First-principles data

We ran HSE06 on Y6RhTe2 [P31m] and found that its density of states within about 0.4 eV of the Fermi level is 0.783 states/eV per atom.